Task: estimate the r2SCAN result for a (001)-oriented orthorhombic ordered W0.5Mo0.5 surface (Imma) (13.5 Å film) (remark: doubtful).
Answer: electronic DOS in a window of about ±0.2 eV centered on the Fermi energy 0.608 states/eV per atom

Task: estimate the PBEsol result for tetragonal ZrCuSn2 (P4/nmm).
Answer: min. optical phonon freq. at Γ (imag. as negative) 55.36 cm-1

Task: estimate the PBE result for monoclinic FeAsS (P21/c) (remark: doubtful).
Answer: theoretical VBM–CBM gap 0.68 eV
Measurements on it find a band gap of 0.78 eV.

Q: What does PBE give for tetragonal InAg3 (I4/mmm)?
A: The lattice parameter a is 4.227 angstrom, the c lattice constant is 8.502 angstrom, the crystallographic density D_x is 9.585 g/cm³, the mean NN distance is 2.989 angstrom and the shortest interatomic distance is 2.989 angstrom.

Q: What does HSE06@PBE give for a (11-20)-oriented rhombohedral ordered AlP0.5As0.5 surface (R3m) (7.9 Å film)?
A: The theoretical VBM–CBM gap is 2.00 eV.

Task: estimate the optB88-vdW result for a (001)-oriented bcc Fe surface (9.8 Å film).
Answer: workfunction 4.27 eV
Experiment gives the (001) surface of Fe (Im-3m) a work function of 4.4 eV ((001) face, approximate value).

Q: What does HSE06 give for monoclinic ordered Hf0.5Zr0.5S2 (C2/m)?
A: The theoretical minimum direct energy gap is 1.751 eV.

Task: estimate the PBEsol result for a (111)-oriented fcc Ru surface (10.9 Å film).
Answer: workfunction 5.09 eV
As measured, Ru (hcp, P63/mmc) has a work function of 4.7 eV.